Calculated properties

Calculations on an O atom (neighbours Zn at 1.96 Å (which has 4 O), Zn at 2.14 Å (4 O), In at 2.14 Å (6 O), In at 2.21 Å (3 O); 2.95 Å from the defect) at an O vacancy (charge 0; the missing O was bonded to 2 In and 1 Zn; nearest metals In at 1.6 Å, In at 1.9 Å, Zn at 3.4 Å, Zn at 3.4 Å and Zn at 3.5 Å) in a-InGaZnO4 (low density, 5.53 g/cc) with HSE06 on r2SCAN geometries (remark: such values missed their lab check; a learned potential made the glass) yield a C_Q (e²qQ/h) of ¹⁷O of 2.16 MHz and an EFG tensor asymmetry of 0.55. With HSE06-D3(BJ)//r2SCAN+rVV10, we obtain for the reaction O-Hf(NEtMe)3* + O3 → O-Hf(NEtMe)2(NMeCHMe-OOOH)* (oxidant's insertion; following O-H* + Hf(NEtMe)4 → O-Hf(NEtMe)3* + HNEtMe; the grafted Hf is bonded to one O and one OH of the surface) on α-cristobalite SiO2(101) surface with a single-silanol density of 4.9 nm⁻² (1.63 nm² slab cell) (remark: not checked against measurements; a higher saddle may lie on the way; a spin crossing wasn't calculated; one determinant describes ozone poorly) an E_TS − E(separated reactants) of -0.82 eV and a reverse barrier from an intermediate of 1.66 eV.